With GGA-PBEsol, we obtain for Au4Li (R-3m, no. 166) (biaxially strained by -1.5% in the (0001) plane, cell otherwise fixed) a DOS within ~0.2 eV of E_F of 0.274 states/eV per atom.